Calculated properties

Calculations on Sc on Si's site next to a vacancy of C in 4H-SiC in P63mc (4H polytype, charge -2, spin 1/2, on the hexagonal site of C and the quasi-cubic site of Si, about Cs symmetry, nucleus: Si with 3 C at 1.91 to 1.92 Å, 2.67 Å from the atom with the most spin) with DD-PBE0 on HSE06 geometries (remark: the isotropic part lacks core polarization) yield an isotropic ²⁹Si hyperfine parameter A_iso of 24.2 MHz and a b(²⁹Si) (A∥ = a + 2b) of 0.93 MHz.
With DD-PBE0 on HSE06 geometries, we obtain for the Sb–Au complex (Sb_Si–Au_Si) in diamond cubic elemental silicon in Fd-3m, cubic (charge -1, spin 1/2, about Cs symmetry, nucleus: Si with 4 Si at 2.36 to 2.37 Å, 3.8 Å from the atom with the most spin, mean of 2 alike) (remark: the isotropic part lacks core polarization) an isotropic ²⁹Si hyperfine parameter A_iso of -21.3 MHz and a b(²⁹Si) (A∥ = a + 2b) of -3.62 MHz.